r2SCAN gives PdBr2 (Pnnm) an E_f of -0.41 eV atom⁻¹. Experiment gives it a formation enthalpy of -104 kJ/mol (PdCl2 type).
r2SCAN predicts that ZnIn2SnP4 (I-42m) has a density of 4.62 g/cm³, an energy relative to competing phases of 7 meV per atom and a cohesive energy of 3.20 eV atom⁻¹.
r2SCAN gives ZrNb10N (P4/nmm) a density of 8.35 g/cm³, an energy relative to competing phases of 13 meV per atom, a cohesive energy of 6.55 eV atom⁻¹ and a density of states at the Fermi level of 1.08 per eV per atom.
r2SCAN+rVV10 gives a (0001)-oriented surface of WB2S4 (R-3m) a γ_surf of 0.16 J/m².
r2SCAN predicts that HBO2 (Cc) has a maximum thickness-extensional electromechanical coupling k_t² of 21.1 %, a maximum longitudinal piezoelectric strain coefficient of 12.3 pC/N, a piezoelectric coefficient e_33 along the direction of its maximum of 1.92 C/m2, a maximum effective transverse piezoelectric coefficient e31,f of 0.76 C/m2, a highest longitudinal piezoelectric g constant of 176.4 mV m/N and a maximum energy harvesting figure of merit e31,f²/ε of 9.3 GPa.
r2SCAN, from the optical spectrum gives Mg8Pd9Sn8 (F-43m) an intraband plasma energy ħω_p of 5.21 eV.
AMSET without the carriers' screening of phonons (r2SCAN's bands fitted to HSE06's, with spin-orbit coupling) predicts that sulvanite-type Cu3VTe4 (P-43m) (temperature: 900, bands: hse06, carriers: electrons, doping: 19) has a S (AMSET, n_e = 10¹⁹ cm⁻³, T = 900 K) of -582 μV K⁻¹, a peak n-type thermoelectric power factor S²σ at 900 K from AMSET of 46.0 μW/(cm K²), an AMSET-calculated best-axis power factor (PF) at 900 K, maximized over electron concentration of 46.0 μW/(cm K²), an AMSET n-type PF_best/PF_worst at 900 K and the optimal doping for the best axis of 1.0 and a maximum figure of merit zT under electron doping at 900 K using an assumed lattice thermal conductivity of 2.16.
r2SCAN predicts that ScTiH3 (P4/nmm) (remark: the magnetic order is undecided) has a maximum local magnetic moment of 0.22 Bohr magnetons, a magnetization of 0.00 T, an absolute value of the spin polarization at E_F of 0.00 % and an energy by which FM order is favored over the best competing order of -2 meV per magnetic atom.
r2SCAN+U gives Cu4O3 (I4_1/amd) a density of 6.02 g/cm³ and an energy relative to competing phases of 4 meV per atom. In experiments on it, the density is 6.04 g/cm³ (paramelaconite, tetragonal).
HSE06 predicts that RbLi3Lu2O5 (Cmcm) has a static relative permittivity of 13.8.
r2SCAN predicts that TiTaC2 (I4_1/amd) has a mean atomic volume of 10.6 Å^3/atom.
r2SCANh gives Cu4HfSe4 (R3m) a total magnetic moment per atom of 0.00 μB/atom.
r2SCAN predicts that ordered Ge0.5Si0.5 (P2_1) has a κ_L along a at room temperature (BTE, r2SCAN) of 31.08 W/m·K, a κ_ph(300 K) parallel to b from the Peierls–Boltzmann equation at the r²SCAN level of 34.90 W/m·K, a lattice thermal conductivity κ_L in the c direction at room temperature from the phonon BTE with the r2SCAN functional of 32.60 W/m·K, a cutoff MFP giving half of the total lattice thermal conductivity at room temperature by the BTE with the r2SCAN meta-GGA of 719.6 nm, a mean κ_lat at room temperature with no phonon–isotope scattering (r2SCAN phonon BTE) of 35.56 W/m·K and a fractional four-phonon contribution to the inverse lifetime of heat-carrying phonons at room temperature from Boltzmann transport theory at the r2SCAN level of 5.3 %.
Meep, on r2SCAN with the gap of HSE06 predicts that Ca2Al3C4 (R-3m) (gap: HSE06, wavelength: 207, period: 100, width: 30, height: 150) has a polarization extinction ratio (PER) of the wire grid at 207 nm of 39.6 dB and a TM transmittance of the wire-grid polarizer at 207 nm of 28 %.
HSE06 gives potassium trifluorostannate(II) (KSnF3) (Pnma) a dS/dΩ of the strongest Raman line with ω > 50 cm⁻¹ (HSE06) of 17.4 10⁻⁹ per cm and steradian, a sum of HSE06 scattering efficiencies of all Raman peaks above 50 cm⁻¹ excluding longitudinal optical phonons of 116.5 10⁻⁹ per cm and steradian, a HSE06 area fraction of the strongest peak in the Raman spectrum of 15 % and a HSE06 maximum zone-center phonon frequency without the non-analytical term correction of 486 cm^-1.
PBEsol predicts that a (30-31)-oriented surface of SrAg4Au (P-6m2) has a γ_surf of 0.94 J/m².
r2SCAN gives AcTiO3 (I4/mcm) a total magnetic moment per atom of 0.00 μB/atom.
phonons alone in PBEsol, with the spins held in order, at 300 K gives LiCo2 (Fd-3m) a ρ_ph(300 K) of 16.47 micro-ohm cm and a phonon-limited electron MFP at room temperature of 9.0 nm.
r2SCAN+D4 predicts that Hf4Ta2C5 (R-3m) has a mean atomic volume of 12.8 Å^3/atom.
r2SCAN predicts that FePtAl2 (P4/mmm) has an E_f of -0.66 eV atom⁻¹.
HSE06 gives CsAg3S2 (P-3m1) a computed band gap of 3.01 eV.
r2SCAN predicts that a (41-50)-oriented surface of RaSnF6 (R-3) has a γ_surf of 0.34 J/m².
r2SCAN predicts that CaLaAgSeS2 (Pnma) has a mean atomic volume of 23.9 Å^3/atom.
HSE06 predicts that Bi13O20 (I23) has a computed E_g (direct) of 2.27 eV.